First-principles data

MgPbSn in No. 69 (on the lattice of AgPbSn) was studied in r2SCAN+rVV10, where its density of states within about 0.2 eV of the Fermi level equals 0.442 states/eV per atom.